Calculated properties

cubic Co₃Ni (Pm-3m), pressure: 4.5 GPa; DFT (PBEsol); mean atomic volume 10 Å³/atom
monoclinic Au₃CuAg₂ (C2/m), uniaxial strain ε = +1.5% along [010]; EAM (force field); mean atomic volume 16 Å³/atom
RhPd2In3 (P4/mmm); hybrid DFT (HSE06); mean atomic volume 17 Å³/atom
TiSnPtS6 (R3), +1.2% biaxial strain in the (0001) plane; HSE06+D3(BJ); mean atomic volume 20 Å³/atom